First-principles data

Crystal  Symmetry  Method  Remark  ΔE$_{mix}$ vs. I422 RhCuAl$_{4}$ and I422 CoCuAl$_{4}$ [meV/atom]
CoRhCu2Al8  P422  r²SCAN  doubtful: it includes the strain energy of another functional's geometry  -1.277